Simulation summary

- SnSi2C3 (P3m1): PET-OMAD-S+D3(BJ) (machine-learned potential) lowest optical phonon frequency at Γ (imaginary shown as negative) 128.9 1/cm
- Mn<sub>2</sub>Re<sub>2</sub>O<sub>7</sub> (#227): GGA-PBEsol density 7.832 g/cm3, average nearest-neighbour interatomic distance 2.003 angstrom, unit-cell parameter a 10.03 angstrom, average Mn-site bond length (2 nearest neighbors) 2.171 angstrom